First-principles data

With PET-MAD-S 1.6 (machine-learned potential), we obtain for a neutral La vacancy in LaSe2 [C2/m] (24-atom cell, Se-rich) a formation energy E_f of 2.29 eV.

With r2SCAN+SOC, we obtain for a neutral vacant Ag site (next to 3 S and 1 Se) in ordered AgTe0.5SSe0.5 [Cc] (relative to the pure elements, supercell of 48 atoms) (remark: doubtful: it includes the strain energy of another functional's geometry) a formation energy E_f of 1.06 eV.

Calculations on a neutral vacant Se site (site 1 of 3) in W3VS5Se3 [Pm] (relative to the pure elements, supercell of 24 atoms) with PET-OMAD-S (machine-learned potential) (remark: doubtful: it includes the strain energy of another functional's geometry) yield a formation energy E_f of 3.11 eV.

With r2SCAN+D4, we obtain for a neutral vacant Zn site (site 2 of 2) in AgCuZn2 [I-4m2] (relative to the pure elements, supercell of 36 atoms) a formation energy E_f of 0.57 eV.

With MACE-MPA-0 (machine-learned potential), we obtain for a neutral Ti-on-Mo antisite defect in Ti2MoBi [P4/mmm] (relative to the pure elements, supercell of 32 atoms) a formation energy E_f of -0.05 eV.

With DFT (r2SCAN), we obtain for a neutral vacant La site (site 2 of 2) in Mg2La3In4 [C2/m] (relative to the pure elements, supercell of 36 atoms) a formation energy E_f of 2.61 eV.

With r2SCAN+SOC, we obtain for a neutral Cu-on-P antisite defect (site 1 of 3) in Sr2AgCu3P4 [P-4m2] (relative to the pure elements, supercell of 30 atoms) (remark: doubtful: it includes the strain energy of another functional's geometry) a formation energy E_f of 0.31 eV.

Calculations on a neutral Mg-on-P antisite defect (site 1 of 3) in Mg5P8 [C2/m] (in the phosphorus-rich limit, using a cell of 26 atoms) with SevenNet-l3i5 (machine-learned potential) yield a formation energy E_f of 2.84 eV.

With DFT (PBEsol), we obtain for a neutral vacant Ir site (site 2 of 2) in HfMnIr2 [Pmmm] (relative to the pure elements, supercell of 32 atoms) a formation energy E_f of 2.69 eV.

With PET-OMat-S (machine-learned potential), we obtain for a neutral Ag vacancy (site 1 of 4) in MgAg8Sn2 [P-1] (33-atom cell, from the pure elements) a formation energy E_f of 0.57 eV.

Calculations on a neutral N-on-Ga antisite defect in SrCuGaN [P4/nmm] (relative to the pure elements, supercell of 32 atoms) with DFT (r2SCAN) yield a formation energy E_f of 1.82 eV.

Calculations on a neutral native K interstitial in Cs2KInBr4 [P2/m] (relative to the pure elements, supercell of 32 atoms) with MACE-MPA-0 (machine-learned potential) yield a formation energy E_f of -0.47 eV.

With hybrid DFT (HSE06), we obtain for a neutral vacant Sb site (site 6 of 6) in InAl5Sb6 [Pm] (relative to the pure elements, supercell of 48 atoms) (remark: doubtful: it includes the strain energy of another functional's geometry) a formation energy E_f of 4.30 eV.

Calculations on a neutral vacant Cs site in Cs2KRhCl6 [Fm-3m] (relative to the pure elements, supercell of 40 atoms) with hybrid DFT (HSE06) (remark: doubtful: it includes the strain energy of another functional's geometry) yield a formation energy E_f of 5.56 eV.

With DFT (r2SCAN), we obtain for a neutral vacant Ni site in WPt2Ni2 [C2/m] (relative to the pure elements, supercell of 30 atoms) a formation energy E_f of 1.47 eV.

Calculations on a neutral vacant P site in AsP3 [R3] (in the arsenic-rich limit, using a cell of 36 atoms) with DFT (PBEsol) yield a formation energy E_f of 1.55 eV.

With DFT (PBEsol), we obtain for a neutral Hf vacancy (site 2 of 5) in Hf8C3N3 [P-1] (28-atom cell, from the pure elements) a formation energy E_f of 3.71 eV.

Calculations on a neutral native La interstitial in La4PdAg3 [Pmm2] (relative to the pure elements, supercell of 32 atoms) with r2SCAN+SOC (remark: doubtful: it includes the strain energy of another functional's geometry) yield a formation energy E_f of 1.50 eV.

Calculations on a neutral Al-on-Ga antisite defect (site 2 of 3) in ordered Ga0.75Al0.25P0.5As0.5 [Pm] (relative to the pure elements, supercell of 32 atoms) with DFT (LDA) (remark: doubtful: it includes the strain energy of another functional's geometry) yield a formation energy E_f of -0.34 eV.

Calculations on a neutral native Rb interstitial in RbAgSiF6 [P312] (relative to the pure elements, supercell of 27 atoms) with vdW-DF-C09 yield a formation energy E_f of -1.64 eV.

With N12, we obtain for a neutral vacant Ge site (site 4 of 4) in Ge2Si [C2] (in the silicon-rich limit, using a cell of 24 atoms) (remark: doubtful: it includes the strain energy of another functional's geometry) a formation energy E_f of 2.67 eV.

Calculations on a neutral Gd vacancy (8-fold site) in Gd3BiO7 [Cmcm] (44-atom cell, from the pure elements) with DFT (r2SCAN) (remark: doubtful: it includes the strain energy of another functional's geometry) yield a formation energy E_f of 13.81 eV.

Calculations on a neutral Zr-on-Fe antisite defect in CaZrFe4Si4 [P4/mmm] (relative to the pure elements, supercell of 40 atoms) with SevenNet-l3i5 (machine-learned potential) yield a formation energy E_f of 1.59 eV.

With hybrid DFT (HSE06), we obtain for a neutral vacant Mo site (site 2 of 4) in W5Mo7 [P2/m] (in the tungsten-rich limit, using a cell of 24 atoms) (remark: doubtful: it includes the strain energy of another functional's geometry) a formation energy E_f of 3.99 eV.